We ran DFT-HSE06 on CdCoS2 [R3m] and found that its E_f is -0.79 eV per atom.